r²SCAN run on tetragonal LaZn₂InAl in No. 119 finished: formation enthalpy = -0.49 eV/atom
r²SCAN run on monoclinic BaSr₂TeO₆ in No. 14 finished: formation enthalpy = -2.48 eV/atom
r²SCAN run on monoclinic Na₂LaNpO₆ in No. 14 finished: formation enthalpy = -2.77 eV/atom
r²SCAN run on NaBiSi2O6 in C2/c finished: formation enthalpy = -2.47 eV/atom